Calculated properties

Compound	Space group	Theory	Result
NaTiVCl6	C2/c	r2SCAN+U	Ti 3d electron count per atom (filled states) 2.4; normalized first moment of the occupied Ti 3d projected density of states about the VBM -3.00 eV; V 3d electron count per atom (filled states) 3.6; normalized first moment of the occupied V 3d projected density of states about the VBM -0.91 eV; Cl 3p electron count per atom (filled states) 5.5; normalized first moment of the occupied Cl 3p projected density of states about the VBM -3.67 eV
Nb2TaTi5	Cm, no. 8	DFT (r2SCAN)	Ti 3d electron count per atom (filled states) 2.9; band center ε_3d − EF of occupied Ti states -1.30 eV; Ta 5d electron count per atom (filled states) 4.2; band center ε_5d − EF of occupied Ta states -1.67 eV; Nb 4d electron count per atom (filled states) 4.5; band center ε_4d − EF of occupied Nb states -1.66 eV